Simulation summary

Boltzmann equation in the hybrid HSE06 predicts that Mg6MnO8 (Fm-3m) has a coherence fraction κ_C/κ_L at room temperature (HSE06, BTE) of 4.20 % and a HSE06 average phonon linewidth-to-frequency ratio at room temperature of 1.0 %. r²SCAN, from the Fermi surface predicts that Mg₃Y₂ (I4/mmm) has a mean free-carrier plasma frequency ω_pl of 3.63 eV. r²SCAN+rVV10 predicts that CdMg₂Se₅Zn₂ (Imm2) has a mean atomic volume of 25 Å3/atom. r²SCANh predicts that Ba4Ta2O9 (P63/m) has a calculated energy gap of 5.4 eV. r²SCAN gives the CoGeS(111̄) surface (P2₁/c) (ISPIN = 1) a surface energy per unit area of 1.4 J/m^2. r²SCAN+rVV10 predicts that the In₂PbTe(112) surface (I4̄2d) has a surface energy per unit area of 0.5 J/m^2. DD-RSH-CAM with spin-orbit coupling gives AsBr₂Li₅S₄ (Amm2) a calculated DD-RSH-CAM minimum direct gap minus fundamental gap of 0.09 eV. r²SCAN predicts that the Fe₂Pt(001) surface (I4₁/amd) has a surface energy per unit area of 2.0 J/m^2. r²SCAN+U with independent particles and r²SCAN+U's gap, where absorption reaches 1 per μm gives columbite-type NiO₆V₂ (remark: by direct transitions alone, 0.19 eV above the indirect gap) a photon energy at which the absorption coefficient reaches 1 μm⁻¹ of 2.33 eV. r²SCAN+rVV10 predicts that arsenopyrite-type RuSbTe (P21/c) has a phonon thermal conductivity κ_ph in the direction where it is highest, from the Boltzmann equation with r2SCAN at room temperature of 20.50 W/(m·K). HSE06 predicts that BeCdGe2P4 (I-4) has a calculated lowest direct bandgap of 2.01 eV. PBEsol predicts that B₂C₂Dy (P4/mbm) has an E_form of -0.5 eV atom⁻¹. r²SCAN+rVV10 predicts that Tb5GeTe4 (I4/m) (remark: 4f moments left out) has a net magnetization of 0.0 μ_B/atom. HSE06 predicts that 10H-SZn has a calculated lowest direct bandgap of 3.39 eV. In experiments on SZn (β, F-43m), the band gap is 3.6 eV (0 K). r²SCAN's bands fitted to HSE06's (with spin-orbit coupling) predicts that BaLaGa3O7 (Cmm2) has an energy gap E_g of the band structure used, at the HSE06+SOC level of 5.10 eV. r²SCAN gives the GeHf₂(111) surface (I4/mcm) a surface energy per unit area of 2.2 J/m^2. r²SCAN predicts that AuSi (P6₃/mmc) has an E_form of 0.2 eV atom⁻¹. Boltzmann equation in r²SCAN, with Cs's mass set to 300 gives CsMg₄P₃ (P4/mmm) (temperature: 300, mass of: Cs, mass: 300.0) a directionally averaged κ_L at room temperature from the r2SCAN phonon BTE with one element's mass altered of 3.62 W/(m·K), an isotopically pure average lattice thermal conductivity at room temperature (r2SCAN, BTE, one element's mass changed) of 3.70 W/(m·K), an average frequency-normalised phonon broadening at room temperature from Boltzmann transport in r2SCAN with a modified mass for one element of 1.69 %, a relative coherence contribution to the lattice thermal conductivity at room temperature (BTE, r2SCAN, one element's mass changed) of 3.05 %, a four-phonon scattering fraction for heat-carrying modes at room temperature from the Boltzmann transport equation with r2SCAN and an altered atomic mass for one element of 17.6 % and a phonon mean free path at 50% cumulative lattice thermal conductivity at room temperature (BTE, r2SCAN, one element's mass changed) of 13.1 nm. r²SCAN predicts that MoTa₅ (P4/mmm) has a volumetric mass density of 15.76 g/cm3, a ΔE vs. competing phases of 17 meV atom⁻¹, an E_coh per atom of 7.64 eV atom⁻¹ and a density of states at the Fermi energy of 1.05 per eV per atom. PBEsol, with HSE06's band energies predicts that chalcopyrite AlCuSe₂ has a μ(m*_DOS/m_0)^(3/2) for electrons of 69 cm2/V·s and an electron mobility μ_n parallel to c (tetragonal, trigonal or hexagonal symmetry) of 1100 cm2/V·s. r²SCAN gives the As₂Ca₂Mg₂O(001) surface (I4/mmm) a surface energy per unit area of 0.5 J/m^2. r²SCAN gives BaMnTeO6 (P312) a piezoelectric charge coefficient d_33 along the direction of its maximum of 3.6 pC/N, an e_33,max of 0.33 C/m², a max. clamped-film piezoelectric constant e31,f of 0.51 C/m², a hydrostatic charge constant (d_h) of 0.0 pC/N and a highest piezoelectric charge constant in shear of 8.2 pC/N. r²SCAN gives A15 Mo₃Pt (Pm3̄n) a volumetric mass density of 12.95 g/cm3, a ΔE vs. competing phases of 67 meV atom⁻¹, an E_coh per atom of 5.73 eV atom⁻¹ and a density of states at the Fermi energy of 0.94 per eV per atom. r²SCAN gives the CNTa₄(401̄) surface (C2/m) a surface energy per unit area of 3.0 J/m^2. r²SCAN+D4 gives As₂Hg (P3̄m1) a bulk modulus K of 25 GPa. HSE06 gives B₂O₄Sr (Pbcn) a calculated energy gap of 6.9 eV. r²SCAN gives Ni₅Si₃ (P6₃/mcm) a λ_ep⟨(ħω)²⟩ of 150 meV² and an Allen-Dynes logarithmic average frequency ω_ln (r2SCAN, any SOC correction included) of 16.4 meV. r²SCAN predicts that PrVO4 (I41/amd) has a shear elastic modulus of 40 GPa and a Young modulus of 109 GPa. G0W0@r²SCAN gives W3Mo (Fm-3m) a hot-electron lifetime at 2 eV (G0W0) of 14.8 fs, a G0W0 electron inelastic mean free path at 2 eV of 8.7 nm, a G0W0 electron inelastic mean free path at 5 eV of 1.9 nm, an inelastic lifetime τ of 2 eV holes in the G0W0 approximation of 17.2 fs and an inelastic mean free path (IMFP) of 2 eV holes from G₀W₀ of 9.4 nm. r²SCAN gives CaGa₄O₇ (C2/c) a bulk modulus K of 114 GPa. r²SCAN predicts that MgInGaO4 (P4122) has a mean atomic volume of 11 Å3/atom. r²SCAN+rVV10 gives the Cu₂La₄O(101̄) surface (C2/m) a workfunction of 2.7 eV.